| formula | space group | method | largest Ti–ligand distance in the first coordination shell [Å] |
|---|---|---|---|
| TiMo2 | Fmmm | PBEsol | 2.744 |